Computed values

the Mo/o-Hf0.5Zr0.5O2/Mo stack in short circuit ((001)-oriented Pca2_1 film, (110)-oriented metal) (8 cation planes thick, ordered alloy, at +1% biaxial strain, bcc Mo strained to fit the film, abrupt single-domain model, polarization counted from cubic fluorite, at the interface that the polarization points toward) was studied in r2SCAN+rVV10 (remark: not checked against measurements; the film reconstructed here), where its areal density of contacts from the film's O to the electrode's Mo equals 12.4 per nm², its shortest length of contacts from the film's O to the electrode's Mo equals 2.15 Å, its mean length of contacts from the film's O to the electrode's Mo equals 2.23 Å, its areal density of contacts from the film's Zr to the electrode's Mo equals 14.8 per nm², its shortest length of contacts from the film's Zr to the electrode's Mo equals 2.69 Å and its mean length of contacts from the film's Zr to the electrode's Mo equals 3.23 Å.